Computed values

Calculations on the (1 1 0) surface of InAuLa (space group Pnma, No. 62) (8.1 Å slab) with DFT-HSE06 yield an electron work function of 3.3 eV.